DFT results

- amorphous phase of In-Ga-Zn-O with 2:3:1 cation stoichiometry, O atom (of those within 4 Å) whose 1s level changes most at an O vacancy (charge +2): r2SCAN with a full core hole (remark: such values missed their lab check; a learned potential made the glass; some sites include a lasting rearrangement of the glass) shift in the centre of gravity of the O K-edge absorption with respect to the same atom in the absence of the defect, mean across 36 sites -0.16 eV, first-moment (centroid) shift ΔE of the O K-edge absorption versus the same atom in the defect-free host, lowest of 36 sites -1.11 eV, O K-edge XAS center-of-mass shift relative to the same atom with no defect (top of the range over 36 sites) 0.30 eV, site-to-site variation in the centroid shift of the oxygen K-edge absorption spectrum (1σ, 36 sites) 0.29 eV, mean O K-edge XAS centroid shift for the 8 sites bonded to 2 In and 1 Ga, relative to the same atom in the defect-free structure -0.04 eV, site-matched ΔE$_c$ of the O K edge relative to the pristine host, averaged over 5 sites bonded to 2 In, 1 Ga and 1 Zn -0.44 eV
- amorphous InGaO_x (In/Ga = 1/1), O atom (of those within 4 Å) whose 1s level changes most at an O vacancy (charge 0): r2SCAN with a full core hole (remark: such values missed their lab check; a learned potential made the glass; some sites may ionize in a larger cell; some sites aren't minima in HSE06; some sites include a lasting rearrangement of the glass) mean O K-edge XAS centroid shift for the 3 sites bonded to 2 In and 2 Ga, relative to the same atom in the defect-free structure -0.34 eV, mean change in the first moment of the O K-edge absorption spectrum of each atom on introducing the defect, over the 3 O atoms bonded to 3 In 0.18 eV, mean O K-edge XAS centroid shift for the 3 sites bonded to 3 In and 1 Ga, relative to the same atom in the defect-free structure -0.16 eV, mean O K-edge XAS centroid shift for the 5 sites bonded to 1 In and 2 Ga, relative to the same atom in the defect-free structure 0.07 eV